* amorphous HfO2 surface bearing 6.7 OH groups per nm², tetrakis(dimethylamido)hafnium adsorbed on a full inhibitor layer of octylphosphonic acid (bound by OctPO3H2 + OH* → PC8H17O3* + H* + H2O; 5.0 per nm²), 10 Pa gas pressure, 1.19 nm² cell: transition-state theory on optB88-vdW//r2SCAN+rVV10 (remark: not checked against measurements; one patch of a glass that a learned potential made; the reference layer relaxed to a lower form; with estimated vibrations) log10 of the equilibrium site occupancy (fraction of sites) by the intact molecule at 250 °C, neglecting reactions -8.1
* clean TiN(100), tricarbonyl(trimethylenemethane)ruthenium adsorbed on a full inhibitor layer of trimethoxy(phenyl)silane (bound by SiPh(OMe)3 → SiC8H11O2* + CH3O*; 1.1 per nm²), 10 Pa gas pressure, 1.78 nm² cell: transition-state theory on r2SCAN+rVV10 (remark: not checked against measurements; the adsorbed precursor has a lower state, perhaps behind a barrier; with estimated vibrations) log10 of the equilibrium site occupancy (fraction of sites) by the intact molecule at 250 °C, neglecting reactions -7.1